Computed values

| Crystal | Space group | Case | Theory | Remark | Result |
|---|---|---|---|---|---|
| bare TiN(100) | - | reaction [C2H5O]* + HfCl4 → Cl* + [C2H5O]HfCl3 at a full inhibitor layer of ethanol (bound by EtOH → C2H5O* + ½ H2; 6.7 per nm²), less one molecule per cell,, 1.78 nm² cell, gas at 10 Pa | transition-state theory on r²SCAN+rVV10 | not checked against measurements; from a constrained structure, not a true saddle; in the adsorbed product the ligand only bridges to the surface; the constraint may raise the top; the products lie above the transition state; with estimated vibrations | log10 of the reverse rate constant in s⁻¹ at 250 °C 1.9 |
| a-TiO2 with a surface OH coverage of 4.1 per nm² | - | reaction Ru(tmm)(CO)3 → Ru(tmm)(CO)2* + CO (Ru(tmm)(CO)3 = tricarbonyl(trimethylenemethane)ruthenium) at a full inhibitor layer of aniline (bound by aniline + OH* → C6H6N* + H2O; 2.7 per nm²), less one molecule per cell,, cell footprint 1.46 nm² | r²SCAN+rVV10 | an unconfirmed saddle; one patch of a glass that a learned potential made | transition-state Bader charge of the reacting O atom -1.08 e; transition-state Bader charge of the reacting Ru atom 0.89 e; transition-state Bader charge of the reacting C atom 1.11 e |
| adsorbed Ru(C2H4)F4 on Ru(0001) | - | - | RPBE//rev-vdW-DF2 | the same calculation in rev-vdW-DF2 missed its lab check; some starts fell apart, so it may be short-lived | ΔEf [Ru(s), CH4(g), HF(g), H2(g) reference] 2.93 eV |
| C15 CaAl2 | - | - | RPBE | not checked against measurements | ρ₀λ product (constant mean free path approximation) 11.6 ×10⁻¹⁶ Ω m² |
| AlNi | No. 221 | Rh dopant on an Al site | RPBE on r²SCAN geometries | not checked against measurements | heat of solution of rhodium (references: bulk Rh and bulk Al) 1.12 eV |
| decomposition of adsorbed Zn(acac) to adsorbed Zn and adsorbed acac on the (110) surface of molybdenum | - | acac: acetylacetonate | harmonic transition-state theory on optB88-vdW//rev-vdW-DF2 | the same calculation in rev-vdW-DF2 missed its lab check on barriers; no saddle, as the path falls straight to the products; a reactant or product has no intact minimum | log10 of the reverse rate coefficient in s⁻¹ per surface site at 300 °C, for unit coverages of the reacting species 9.6 |
| a-In–Ga–Zn–O with cation ratio In:Ga:Zn = 2:1:1 | - | Ga atom (bonded to 4 O; to 5 O without the defect; 3.95 Å from the defect) at an O vacancy (charge +2; the missing O was bonded to 4 In; nearest metals In at 2.1 Å, In at 2.5 Å, In at 2.6 Å, In at 2.7 Å and Zn at 3.6 Å) | LAK on r²SCAN geometries | such values missed their lab check; a learned potential made the glass | ⁷¹Ga NMR quadrupolar coupling parameter C_Q 22.3 MHz |
| gas-phase dissociative ionization e⁻ + SiMe2Br2 → SiMe2Br⁺ + Br + 2 e⁻ | - | - | PBE0-D3(BJ)//ωB97X-D3(BJ) | not checked against measurements | thermochemical threshold at 0 K 10.80 eV |
| gas-phase dissociative electron attachment e⁻ + SiMe(OH)2 → SiMe(OH)⁻ + OH | - | - | CCSD(T)//ωB97X-D3(BJ) | not checked against measurements | thermochemical threshold at 0 K 3.86 eV |
| isolated neutral Al–Sn atom pair | - | lowest potential curve found, separated-atom asymptote set to zero | scalar-relativistic PBE0 | not checked against measurements | interaction potential at an internuclear distance of 0.2 Å 11472.3 eV; interaction potential at an internuclear distance of 0.25 Å 7065.2 eV; interaction potential at an internuclear distance of 0.3 Å 4695.2 eV; interaction potential at an internuclear distance of 0.35 Å 3272.7 eV; interaction potential at an internuclear distance of 0.45 Å 1664.2 eV; interaction potential at an internuclear distance of 0.5 Å 1226.6 eV |
| bixbyite In2O3 | - | migration of the Ga interstitial, path: the lowest for long-range travel, charge +3 | DFT (r2SCAN) | a rival form or path lies close; it may have changed its form; not checked against measurements | Em at -2% biaxial (001) in-plane strain, most favourable orientation 0.771 eV; Em at +2% biaxial (001) in-plane strain, most favourable orientation 0.872 eV |
| a-HfO2 with a surface OH coverage of 6.7 per nm² | - | reaction BuPO3H2 → O2P(OH)Bu* + H* (by O-H scission; BuPO3H2 = butylphosphonic acid), in-plane cell area 1.19 nm², pressure of the gas 10 Pa | transition-state theory on rev-vdW-DF2//r²SCAN+rVV10 | this method missed its lab check on sticking probabilities; a lower path may exist; one patch of a glass that a learned potential made; with estimated vibrations | log10 k_fwd (k_fwd in s⁻¹, adsorbed reactant) at 250 °C 12.9 |
| gaseous RhCp(CO)(N2) | - | name: carbonyl(cyclopentadienyl)(dinitrogen)rhodium | ωB97M-V without VV10//ωB97X-D3(BJ) | - | μ_tot 1.91 D |
| a-SiO2 with a surface OH coverage of 4.1 per nm² | - | reaction O-H* + Hf(OiPr)4 → O-Hf(OiPr)3* + iPrOH (Hf(OiPr)4 = tetraisopropoxohafnium) at a full inhibitor layer of acetic acid (bound by AcOH + OH* → C2H3O2* + H2O; 3.4 per nm²), in-plane cell area 1.45 nm², pressure of the gas 10 Pa | transition-state theory on optB88-vdW//r²SCAN+rVV10 | not checked against measurements; from a constrained structure, not a true saddle; one patch of a glass that a learned potential made; the slab has a lower form; the true top may be higher; with estimated vibrations | Arrhenius activation energy referenced to the adsorbed state at 250 °C 0.87 eV; log10 k_fwd (k_fwd in s⁻¹, adsorbed reactant) at 250 °C 5.6; log10 of the reverse rate constant in s⁻¹ at 250 °C 9.1; log10 of the reactive sticking probability at 250 °C -0.1 |
| a-SiCN:H (39 at.% H, Si36N22C28H54) | - | reaction Si-N + NH3 → Si-NH2 + H-N of one molecule with one Si-N bond, at one 1.77 Å bond picked as typical, with the attacked Si bonded to 1 N and 3 C, and the leaving N to 3 Si at angles of 113° and 119° to the bond, at the transition state | r²SCAN+rVV10 | the glass is a bond-switching model | Bader charge on the attacked Si atom 2.75 e; Bader charge on the leaving N atom -2.20 e; AIM charge on the nitrogen atom from the reactant molecule -1.45 e; Bader effective charge of the H atom that undergoes transfer 0.54 e |
| MgO(100) (clean surface) | - | N atom (bonded to 2 C and Ti, and to Mg of the surface; N-C 1.46 Å, N-Ti 2.05 Å, N-surface Mg 2.32 Å; one of 2 alike) of intact adsorbed Ti(NMe2)4, at a coverage of 0.71/nm² | r²SCAN on r²SCAN+rVV10 geometries | - | atoms-in-molecules (AIM) charge on N in the ground state -1.29 e; net Bader charge of the core-ionized nitrogen atom, core-hole charge included -1.22 e; increase in the adsorbate's Bader electron population with the core hole (an overestimate of the charge transfer) 0.14 |
| monoclinic (P21/c) ZrO2 with Pb on 3.12% of the cation sites and compensating vacancies on 1.56% of the O sites | - | stress-free, one quasi-random Zr31PbO63 cell | r²SCAN+rVV10 | not checked against measurements | bulk modulus K (VRH) 153 GPa; Hill-averaged shear modulus 90 GPa |
| gas-phase reaction HF + SiH(NH2)3 → H2 + SiF(NH2)3 | - | second reactant: a molecular model of a hydride on nitride; surface modeled: silicon nitride | ωB97X-D3(BJ) | - | R_H–F (reacting bond in reactant 1) 0.93 Å; MBO of the reacting H–F bond in reactant 1 0.97; length of the reacting Si–H bond in the second reactant 1.49 Å; BO_Mayer(Si–H) of the reacting bond in reactant 2 0.95; Hirshfeld charge on Si in the second reactant 0.42 e |
| wurtzite Al0.67Sc0.33N doped with 8.33% B on the cation sites | - | (0001) film, +3% epitaxial strain, one Al28Sc16B4N48 SQS supercell, single-domain state | r²SCAN+rVV10 | - | clamped-ion elastic modulus C33 344 GPa |
| gas-phase reaction Te(vinyl)Cl → TeCl + vinyl | - | - | CCSD(T)//PBE0-D3(BJ) | not checked against measurements; spin-orbit coupling is treated only roughly | DH_298 (bond dissociation enthalpy) 257.6 kJ/mol |
| K segregated at the Σ9 (221)[1-10] symmetric tilt grain boundary in fcc Au | - | solute coverage of one atom per 0.77 nm² | RPBE | only its sign in r2SCAN was checked against measurements | Rice-Wang change in work of separation per solute atom, solute at its most stable site on either fracture surface (negative if embrittling) -1.39 eV |
| isolated neutral As–Rh atom pair | - | lowest potential curve found, separated-atom asymptote set to zero | scalar-relativistic PBE0 | not checked against measurements | interaction potential at an internuclear distance of 1.3 Å 37.35 eV; interaction potential at an internuclear distance of 1.4 Å 21.63 eV; interaction potential at an internuclear distance of 1.5 Å 11.79 eV; interaction potential at an internuclear distance of 1.6 Å 5.659 eV; interaction potential at an internuclear distance of 1.8 Å -0.277 eV; interaction potential at an internuclear distance of 2 Å -1.981 eV |
| slab model of the orthorhombic Pca21 ZrO2 (001) surface (free-standing, 6 cation layers) | - | polar axis ∥ c, 2 (O → 2 F)/27 Å² on each face, +/− faces defined by as-cut P | one-shot HSE06 on r²SCAN+rVV10 orbitals and geometries | not checked against measurements; the film left that phase as it relaxed, and what it became depends on the search; rough, as the bare film leaves this phase | total-energy change per oxygen atom of the bare film replaced by 2 F, with uptake of HF and release of H2O (exothermic if negative) -2.496 eV |
| amorphous InGaZnO4 quenched at 3 K/ps | - | Ga atom (bonded to 5 O at 1.86 to 2.07 Å), defect-free, melt-quenched sample 4 | DFT (r2SCAN) | such values missed their lab check; a learned potential made the glass | ⁷¹Ga NMR quadrupolar coupling parameter C_Q -18.2 MHz; electric-field-gradient (EFG) asymmetry η 0.70 |
| surface-fluorinated wurtzite ZnO(10-10), θ(F) = 11.9 nm⁻² | - | ligand transfer F* + HCOOH → HCOO* + HF, which hands HCOO to a top Zn atom (originally bonded to 4 F and 1 O), simulation cell with a 1.34 nm² cross-section parallel to the surface | r²SCAN+rVV10 | the surface is metastable, as it has a lower form | transition-state Bader charge of the reacting F atom -0.76 e; transition-state Bader charge of the reacting H atom 0.68 e |
| gas-phase reaction (LiH)2 → 2 LiH | - | - | B2GP-PLYP-D3(BJ)//ωB97X-D3(BJ) | not checked against measurements | BDE(0 K) 2.00 eV |
| am-Ga2O3 | - | Ga atom (with a share of the trapped electrons; neighbours O at 1.81, 1.91 and 1.96 Å; nearest metal Ga at 2.48 Å; 1.55 Å from the defect) at an O vacancy (charge 0; the missing O was bonded to 4 Ga; nearest metals Ga at 1.5 Å, Ga at 1.8 Å, Ga at 2.3 Å, Ga at 2.3 Å and Ga at 3.4 Å) | r²SCAN ΔSCF | not checked against measurements; a learned potential made the glass | Ga 2p binding energy relative to the average for gallium in the defect-free film -0.84 eV |
| *C2H6 → *C2H5 + *H on Al3Ta(110) (Al-terminated) | - | - | optB88-vdW//rev-vdW-DF2 | not checked against measurements | surface reaction energy ΔE, each adsorbate in its own cell 0.52 eV |
| H2 on the (211) surface of rhodium precovered with 15.0 hydrogen atoms per nm² | - | 1.07 nm² of surface per periodic cell | optB88-vdW//rev-vdW-DF2 | the same calculation in rev-vdW-DF2 missed its lab check on clean surfaces; a pose with a barely broken bond is lower; an adsorbed state may be short-lived; only a state on top of the layer, and a chemisorbed one may have been missed; it may split as it lands | adsorption energy E_ads (negative = bound) -0.08 eV |
| OH-terminated a-WO3 (4.1 OH/nm²) as a model for tungsten native oxide | - | reaction BuPO3H2 → PC4H11O3(H)* (in which the surface's O-H bond parts, with what it took from the surface in brackets; BuPO3H2 = butylphosphonic acid), cell footprint 1.46 nm² | ωB97M-V//r²SCAN+rVV10 | not checked against measurements; one patch of a glass that a learned potential made | energy change of reaction from isolated reactants to adsorbed products -1.56 eV |
| SiO2 on Si0.5Ge0.5(001) pseudomorphic to Si | - | O atom (bonded to 2 Si at 1.60 to 1.64 Å with an angle of 150°; 3.0 Å from the defect's centre; 4.2 Å into the amorphous SiO2 from the interface) at interstitial H (charge -1; 4.5 Å into the amorphous SiO2 from the interface) in a stack | PBEsol ΔSCF on HSE06 geometries | atoms' shifts narrowly missed their lab check; one small model of the interface; the alloy is an ordered stand-in | O 1s core-level shift (CLS) referenced to the same atom in the defect-free cell -0.80 eV; ΔEB^initial(O 1s) vs. the same atom without the defect -0.71 eV; O 1s ΔBE, final-state part (with defect minus without, same atom) -0.09 eV |
| [001] symmetric tilt GB Σ13(510) of fcc-Ir | - | - | DFT (r2SCAN) | not checked against measurements | work of separation per unit area 4.68 J m⁻² |